First-principles data

compound; space group; method; remark; Pugh's ductility index (B/G); longitudinal sound velocity [km s⁻¹]; sound velocity v_T (shear mode) [km s⁻¹]; mean sound speed [km s⁻¹]; Debye temperature [K]; minimum lattice thermal conductivity [W/mK]
Ir9FeTi2; P4/mmm; r²SCAN; metallic, and in good metals electrons carry most of the heat; 1.79; 5.47; 3.09; 3.44; 424; 1.1
In5AuSe8; F-43m; r²SCAN+rVV10; metallic, and in good metals electrons carry most of the heat; 4.18; 3.68; 1.57; 1.77; 178; 0.43